[r²SCAN+rVV10] isolated slab of 10 cation layers cut parallel to the (010) plane of β-Ga₂O₃ (space group C2/m), planes indexed using lattice constants 12.2, 3.0, 5.8 Å, after adsorption of 7 HF on each face of the 69 Å² cell (remark: not checked against measurements): surface stress fxx (x along the 5.81 Å cell edge, tensile > 0) = 0.61 N/m, surface stress component perpendicular to the 5.81 Å axis (positive in tension) = -1.45 N/m, absolute in-plane shear surface stress parallel to the 5.81 Å cell edge = 0.02 N/m
[r²SCAN+rVV10] a free-standing (100) film of 6 cation layers cut from θ (C2/m) Al2O3, indexed on a 11.8 × 2.9 × 5.6 Å cell, 2×1 cell, with 2 × (O replaced by NH) on each face per 33 Å² cell (remark: not checked against measurements): surface stress fxx (x along the 5.81 Å cell edge, tensile > 0) = 2.19 N/m, surface stress component perpendicular to the 5.81 Å axis (positive in tension) = -0.26 N/m, absolute in-plane shear surface stress parallel to the 5.81 Å cell edge = 0.00 N/m